m-hafnium(IV) oxide, vacancy-Sn pair (V$_{O}$–Sn$_{Hf}$), at the O site with 3 Hf neighbors (average distance 2.08 Å), spin moment 0 μB in the +2 charge state and 1 μB in the +1 charge state, with the +1 charge state in a metastable structure by HISS (remark: one charge is never the lowest (negative U); such values missed their lab check) → full width at half maximum of the emission band at 0 K for electron capture at charge +2 0.49 eV